[HSE06] 3C-SiC (F-43m), Au on Si's site, 3C polytype, charge 0, spin 3/2, about Td symmetry, nucleus: Si with 4 C at 1.89 Å, 4.36 Å from the atom with the most spin, mean of 6 alike (remark: the isotropic part lacks core polarization): isotropic part of the ²⁹Si hyperfine tensor = 0.40 MHz, anisotropic ²⁹Si hyperfine constant b (A∥ = a + 2b) = -0.11 MHz
[DD-PBE0 on HSE06 geometries] zircon-type hafnium silicate, nitrogen-silicon pair (N_O–Si_Hf), charge 0, spin 1/2, about Cs symmetry, nucleus: Si with 3 O at 1.63 to 1.64 Å and 1 N at 1.78 Å, 1.78 Å from the atom with the most spin (remark: the isotropic part lacks core polarization): isotropic part of the ²⁹Si hyperfine tensor = 33.8 MHz, anisotropic ²⁹Si hyperfine constant b (A∥ = a + 2b) = 1.20 MHz
[DD-PBE0 on HSE06 geometries] silicon, gold-bismuth pair (Au_Si–Bi_Si), charge -1, spin 1/2, about C1 symmetry, nucleus: Si with 4 Si at 2.36 to 2.37 Å, 5.93 Å from the atom with the most spin (remark: the isotropic part lacks core polarization): isotropic part of the ²⁹Si hyperfine tensor = -16.3 MHz, anisotropic ²⁹Si hyperfine constant b (A∥ = a + 2b) = -3.59 MHz
[DD-PBE0 on HSE06 geometries] wurtzite AlN (P63mc), C on N's site next to Si on Al's site, charge +1, spin 1/2, about Cs symmetry, nucleus: Si with 3 N at 1.78 Å and 1 C at 1.82 Å, part of the defect, 1.82 Å from the atom with the most spin (remark: the isotropic part lacks core polarization): isotropic part of the ²⁹Si hyperfine tensor = 28.3 MHz, anisotropic ²⁹Si hyperfine constant b (A∥ = a + 2b) = -0.31 MHz